Computed values

When CuTa2Sb3 (No. 115) is calculated with PET-OMAD-S (machine-learned potential), the B_0 is 136 GPa. When KSnP (No. 186) is calculated with PET-MAD-S 1.6 (machine-learned potential), the G_H is 19.89 GPa, the modulus of elasticity (Hill average) is 49.11 GPa, the second-order elastic constant C11 is 62.60 GPa, the second-order elastic constant C12 is 18.08 GPa, the second-order elastic constant C13 is 17.63 GPa and the second-order elastic constant C33 is 47.96 GPa. When AgAuSrO2 (No. 15) is calculated with MACE-MPA-0 (machine-learned potential) (remark: without LO-TO splitting), the highest phonon wavenumber at q = 0 (without LO–TO splitting) is 500 cm⁻¹. We ran PBEsol on Mn3AgAl4 (Pmmm) (on the lattice of Mn3CuAl4) and found that its ⟨d_NN⟩ is 2.483 Å and its mean distance d_avg of the 14 nearest atoms from the Ag site is 2.733 Å.